Computed values

1. gaseous MoCl3(OH)2: ωB97M-V//PBE0-D3(BJ) ground-state spin multiplicity 2